DFT results

We ran PET-OMAD-S (machine-learned potential) on a neutral Ru-on-Al antisite in RuPdGaAl in Pmmm (32-atom cell, from the pure elements) and found that its E_form is 3.15 eV.